Calculated properties

When TaNi [P4/nmm] (ion: Ni, by: vacancy, directions: 1) is calculated with a learned potential (on structures that it relaxed and DFT didn't), the E<sub>m</sub>(V_Ni) along the lowest-barrier path (MLIP) is 0.89 eV.